{"formula": "monoclinic Al5AsNPSb2", "sg": "Cm, no. 8", "xc": "r²SCAN", "formation energy [eV atom⁻¹]": -0.44}
{"formula": "Na2CdSiSe3S", "sg": "Cm", "xc": "AM05", "formation energy [eV atom⁻¹]": -0.84}
{"formula": "La2In", "sg": "Pnma", "xc": "HSE06", "remark": "doubtful: it includes the strain energy of another functional's geometry", "formation energy [eV atom⁻¹]": -0.48}
{"formula": "Nb3Al2C", "sg": "P4132", "xc": "SCAN", "remark": "doubtful: it includes the strain energy of another functional's geometry", "formation energy [eV atom⁻¹]": -0.55}
{"formula": "hexagonal AsNV2", "sg": "P63/mmc, no. 194", "xc": "LDA", "remark": "doubtful: it includes the strain energy of another functional's geometry", "formation energy [eV atom⁻¹]": -1.04}
{"formula": "Au8In", "sg": "C2/m", "xc": "r²SCAN-L", "remark": "doubtful: it includes the strain energy of another functional's geometry", "formation energy [eV atom⁻¹]": -0.03}
{"formula": "ZrAgAl", "sg": "P63/mmc", "xc": "HSE06", "remark": "doubtful: it includes the strain energy of another functional's geometry", "formation energy [eV atom⁻¹]": -0.28}
{"formula": "CaAgSb", "sg": "Pnma", "xc": "r²SCAN+D3(BJ)-ATM", "formation energy [eV atom⁻¹]": -0.81}